DFT results

At the r²SCAN+U level, CaCo5O10 [C2/c, #15] shows a formation energy of -1.31 eV per atom. According to r2SCAN, MnAg3 [P4/mmm, #123] has a formation energy of 0.03 eV per atom. At the r²SCANh level, Si4C3 [I2_13, #199] shows a formation energy of 0.07 eV per atom. According to r2SCAN, AlSi31C28N4 [P-43m, #215] has a formation energy of -0.36 eV per atom. At the r²SCAN+U level, FeVO3 [R-3, #148] shows a formation energy of -2.12 eV per atom. According to r²SCAN+rVV10, Au3Sn5P6 [I-43m, #217] has a formation energy of -0.04 eV per atom. At the r²SCAN+rVV10 level, beta-Mg3As2 [P-3m1] shows a formation energy of -0.76 eV per atom. Measurements on Mg3As2 (phase not stated) find a formation enthalpy of -440 kJ/mol (298 K, Knudsen effusion mass spectrometry). At the r2SCAN level, LiC5 [Cmmm, #65] shows a formation energy of -0.02 eV per atom. According to r²SCAN+U, Ba3WO6 (tribarium tungstate) [I4_1/a, #88] has a formation energy of -2.93 eV per atom. At the PBEsol level, TiGe3 [Pm-3m, #221] shows a formation energy of -0.05 eV per atom. According to r²SCAN+rVV10, MgIn4N5 [I-4, #82] has a formation energy of -0.13 eV per atom. At the r2SCAN level, Cu14ZnSi4 [I-42d] shows a formation energy of -0.07 eV per atom. According to r2SCAN, CsAlSeS [Cc, #9] has a formation energy of -1.48 eV per atom. According to r2SCAN, Ag3Cu3P2S8 [P1] has a formation energy of -0.31 eV per atom. According to r²SCAN+rVV10, Bi2Sb [Pmma, #51] has a formation energy of 0.05 eV per atom. At the HSE06+D3 level, Na2PtTe2 [Immm, #71] shows a formation energy of -0.65 eV per atom. At the r2SCAN level, NaCaTi2W2Co4GeAs5 [Pm] shows a formation energy of -0.57 eV per atom. At the r²SCAN+rVV10 level, CsInTe2 [C2/c, #15] shows a formation energy of -0.88 eV per atom. At the r²SCAN+rVV10 level, Sc3SiB5 [P-3m1, #164] shows a formation energy of -0.76 eV per atom. At the LDA level, Sc3NiC4 [Immm, #71] shows a formation energy of -0.56 eV per atom. At the r2SCAN level, TiAl4 [I4/m, #87] (spin polarization neglected) shows a formation energy of -0.23 eV per atom. At the HSE06 level, Li2MgNb4Ru4Ge4 [P-42m, #111] shows a formation energy of -0.53 eV per atom. According to r2SCAN, Ti2InP [P63/mmc] has a formation energy of -0.81 eV per atom. According to r2SCAN, Zn5SeS4 [I-4m2] has a formation energy of -0.95 eV per atom.